Simulation summary

compound; space group; case; method; remark; result
cleavage of the W–O bond by aqueous OH⁻ in the WO2(OH)-OWO2OH cluster model of WO3; -; 2 more waters included explicitly, 1 mol dm⁻³ etchant, proceeds by hydrolysis; r2SCAN-D4/SMD//B3LYP-D4; "this method missed its lab check; in ωB97M-V/SMD it lies below a neighboring minimum, so is no barrier from that side; includes the metal's uptake of water; the metal may hold too few waters; forms with a further bridge, which can be much lower, were left out"; ΔG(separated reactants → TS) at 25 °C for W–O rupture -104.2 kJ mol⁻¹
the second transition state in the aqueous cleavage of the Al-Sb bond of Al(OH)2(H2O)-SbH2 (a cluster model of AlSb) by H3PO4; -; "3 further explicit waters, etchant at 1 mol/L, a path on which the metal first binds the new group; at this point: Al-Sb breaks"; B3LYP-D4/C-PCM; -; imaginary frequency (absolute value) 100 cm-1
amorphous In-Ga-Zn oxide (In:Ga:Zn = 1:1:4); -; "In atom (neighbours O at 2.02, 2.05, 2.09 and 2.12 Å; nearest metal Zn at 3.06 Å; 2.63 Å from the defect) at an O vacancy (charge +2; the missing O was bonded to 1 In, 1 Ga and 2 Zn; nearest metals Zn at 2.6 Å, In at 2.6 Å, Ga at 2.7 Å, Zn at 2.8 Å and Ga at 3.2 Å)"; HSE06 ΔSCF on r2SCAN geometries; "not checked against measurements; a learned potential made the glass; without the cell's charged background, about 0.2 eV higher per unit of positive charge"; In 3d chemical shift in binding energy, referenced to the average of all In sites in the defect-free film 0.72 eV
gaseous ClF4; -; name: chlorine tetrafluoride; G0W0@ωB97X-D3(BJ)//ωB97X-D3(BJ); not checked against measurements; "binding energy of occupied level 13, counted from the highest, with levels of like energy grouped 21.2 eV; binding energy of occupied level 14, counted from the highest, with levels of like energy grouped 28.2 eV; binding energy of occupied level 15, counted from the highest, with levels of like energy grouped 28.8 eV; binding energy of occupied level 16, counted from the highest, with levels of like energy grouped 37.1 eV; binding energy of occupied level 17, counted from the highest, with levels of like energy grouped 38.0 eV; binding energy of occupied level 18, counted from the highest, with levels of like energy grouped 39.9 eV"
gas-phase proton-transfer reaction B(CH3)3 + CH3CH2OH → B(CH3)2(OCH2CH3) + CH4; -; -; ωB97X-D3(BJ); -; "activation entropy at 298 K and 1 bar relative to the separated reactants on the singlet surface -183.8 J/(mol K); ZPE(TS) − ΣZPE(isolated reactants) for the singlet path 1.7 kJ mol⁻¹"
ZnGaInO4; -; O knock-on, layered, Ga/Zn-ordered structure, axes b < a < c, bonded to 3 In and 1 Zn, 182-atom cell at 0 K, kicked about 3° off [001], 60° from pointing at a bonded neighbour, on a line that passes 1.7 Å from the Zn atom 4.1 Å ahead; r2SCAN molecular dynamics; "this method missed its lab check in oxides; may be off, as a trajectory didn't conserve energy well; from the kinematics of one head-on collision with a free atom"; "threshold Xe ion energy for any lasting displacement damage 35.4 eV; minimum incident electron energy to transfer the threshold displacement energy (any surviving defect) 91.7 keV"
pristine RuAl(110); -; "surface Al atom (bonded to 6 Ru and 4 Al, and to 2 C and Co of the adsorbate; 0.2 Å below the adsorbate-free surface's top heavy atom) beside intact adsorbed dicobalt hexacarbonyl tert-butylacetylene, surface coverage 1.00 nm⁻²"; PBEsol ΔSCF on r2SCAN+rVV10 geometries; "its lab check passed, but had no case like this; partly dissociated, with a bond stretched by over 18%; at best metastable, as a reacted form is lower"; ΔBE(Al 2p3/2) vs. the substrate peak 0.60 eV
amorphous indium gallium zinc oxide with an atomic ratio of In:Ga:Zn = 2:3:1; -; "O atom (bonded to 1 In and 2 Ga; 3.73 Å from the defect) at an O vacancy (charge 0; the missing O was bonded to 1 In, 1 Ga and 1 Zn; nearest metals In at 1.8 Å, Ga at 2.0 Å, Zn at 2.2 Å, In at 3.3 Å and In at 3.5 Å)"; LAK on r2SCAN geometries; "such values missed their lab check; a learned potential made the glass; includes a lasting rearrangement of the glass"; ¹⁷O quadrupolar coupling constant C_Q 4.30 MHz
aqueous-phase Ge–O bond scission by F⁻ in the Ge(OH)3-OSiH3 model cluster for the oxide of SiGe; -; 2 added explicit waters, c(etchant) = 1 mol/L, along the associative path; r2SCAN-D4/SMD//B3LYP-D4; "this method missed its lab check; the change with temperature is unreliable"; log10 of the Eyring rate constant per bond (s⁻¹) at 80 °C and 1 M etchant 5.7
β-Ga2O3; C2/m; Al on Ga's site next to Zn on Ga's site, charge -1, on the Ga site with 6 O at 1.94 to 2.07 Å, atom: Al with 6 O at 1.84 to 2.03 Å, part of the defect; PBEsol ΔSCF on r2SCAN geometries; such values missed their lab check, which had only other elements; Al 2p binding energy minus that of aluminum substituting for gallium in charge state 0 -0.52 eV
single Cu adatom on monolayer h-BN under 1.5% of biaxial tension; -; -; transition-state theory on rev-vdW-DF2 with r2SCAN+rVV10's prefactor; the same calculation in r2SCAN+rVV10 missed its lab check on barriers; per-path rate constant for hopping in the lowest-barrier direction at 25 °C 4.9e+10 s⁻¹
HfO2 in the polar orthorhombic Pca2_1 structure with La replacing 12.5% and Si replacing 6.25% of the cations, charge-balanced by vacancies on 3.12% of the O sites; -; zero stress, single Hf26La4Si2O62 SQS, single domain, axis 1 ∥ long axis, axis 3 ∥ P (fluorite reference); r2SCAN+rVV10; not checked against measurements; "e33 -0.65 C/m²; e31 -0.46 C/m²; e32 -0.36 C/m²; e15 0.55 C/m²; e24 1.38 C/m²"
oxygen-vacancy–hydrogen complex near the interface of o-Hf0.5Zr0.5O2(100) grown on a-SiO2; -; in orthorhombic Hf0.5Zr0.5O2, 3.0 Å from interface 1; r²SCAN; "one site in one model; includes a wider rearrangement of the stack; not checked against measurements"; "detachment energy of hydrogen as a free atom, with the charge state staying at -1 2.89 eV; binding energy (positive if bound) relative to a free H atom (Fermi level at the CBM of orthorhombic Hf0.5Zr0.5O2) 2.76 eV"
clean Ta(110); -; ordered monolayer of the alkyne C20H38 (R-C≡CH → RCC* + ½ H2, R = octadecyl), coverage 5.21 molecules nm⁻², 2 per surface cell; BEEF-vdW on rev-vdW-DF2 geometries; not checked against measurements; "monolayer formation energy per molecule from the uncoated substrate and the vapor (negative values favorable) -4.62 eV; substrate workfunction (WF) before SAM deposition 5.01 eV"
α-cristobalite SiO2(101) surface with 4.9 single silanol groups per nm²; -; "band of the Si-O stretch of O bonded to Hf and Si (mixed with the Hf-O stretch of O bonded to Hf and Si; one mode per cell) at the reacting site after the step Hf-O-H* + AlMe3 → Hf-O-AlMe2* + CH4 (earlier: HfCl4 binds at O-H and loses Cl as HCl, then H2O replaces the grafted group's Cl with OH, releasing HCl (three times)), A_cell = 1.6 nm²"; GGA-PBEsol; the product may have lower forms; avg. bond length (stretching bonds) 1.622 Å
tetragonal ZnMgSe2; P-4m2, no. 115; F at an interstitial site (F_i), ordered alloy; DD-RSH-CAM; "a lower state may be missing; this method missed its lab check"; "highest stable charge state 1 e; lowest thermodynamically stable charge state -1 e"
GaN; -; S–Zn defect pair (SN–ZnGa), charge 0, atom: Zn with 3 N at 1.97 Å and 1 S at 2.27 Å, part of the defect; r²SCAN; -; ground-state Bader charge of Zn 1.05 e
cubic C; Fd-3m, no. 227; substitutional Mo dopant (MoC), charge -1, spin 1/2, about D2d symmetry, nucleus: Mo with 12 C at 1.86 to 2.59 Å, part of the defect and with the most spin; PBEsol on HSE06 geometries; -; net unpaired spin inside the atomic Voronoi polyhedron 0.672 electrons
HfO2:Y (Pca2₁, 12.5% cation-site substitution, 3.12% of O sites vacant for charge balance); -; (001) layer under equibiaxial strain of -2%, one Hf28Y4O62 special quasi-random cell, domain-wall-free switching through Pbcm with oxygen displaced across the cation layers; r2SCAN+rVV10; not checked against measurements; "polarisation switching barrier 195.3 meV per formula unit; E_reversed − E_initial (dopants fixed in place) 23.1 meV per formula unit; spontaneous polarization P_s (half the switched charge along c) 71.3 μC/cm2"
interstitial H near the interface of HfO2 on GaAs(110); -; 6.2 Å into the GaAs from interface 2, the lower (110) face of GaAs against HfO2, bonded to 1 As + 1 Ga at charge +1, bonded to 1 Ga at charge -1; HSE06; "one site in one model; its depth differs with its charge"; "total spin moment in charge state +1 0.00 Bohr magnetons; shortest bond distance from the H atom, to a neighbouring As, charge state +1 1.528 Å; IAO charge of the H atom, charge state +1 -0.05 e"
an O vacancy holding one H in amorphous In-Ge oxide (In:Ge = 5:1); -; mean over sites, Fermi level at the conduction band minimum, against ½O2 and ½H2; HISS; "a learned potential made the glass; not checked against measurements; some of its traps are shallow in r2SCAN, and may ionise in a larger cell"; energy of formation for charge state -1 4.48 eV
amorphous ternary oxide containing indium and gallium in a mole ratio of 3 to 1; -; In atom (bonded to 4 O at 2.03 to 2.08 Å), pristine, quenched model 7; r²SCAN; "such values missed their lab check, which had only other elements; a learned potential made the glass"; "C_Q(¹¹⁵In) -242 MHz; asymmetry parameter η of the electric field gradient tensor 0.27"
perovskite BaTiO3 with 1 La and 1 Li both substituting for Ba per 8 formula units; -; zero-stress geometry in P4mm, lowest-energy atomic arrangement found, axes chosen so that a_pc ≤ b_pc ≤ c_pc; LDA; "the same calculation in r2SCAN+rVV10 missed its lab check; the cell is polar, so this may be a frozen ferroelectric's response"; "soft-mode frequency (E ∥ a) 71 cm-1; soft-mode frequency ω_s in the b direction 71 cm-1; ω_soft (E ∥ c) 80 cm-1; fractional soft-mode contribution to ε_ion along a 0.76; fractional soft-mode contribution to ε_ion along b 0.76; ratio of the soft-mode dielectric strength to the ionic permittivity along c 0.18"
amorphous ternary oxide containing gallium and zinc in a mole ratio of 2 to 1; -; O atom (bonded to 1 Ga and 3 Zn at 1.93 to 2.09 Å), pristine, quenched model 8; r²SCAN; "such values missed their lab check; a learned potential made the glass"; "¹⁷O quadrupolar coupling constant C_Q -1.41 MHz; asymmetry parameter η of the electric field gradient tensor 0.82"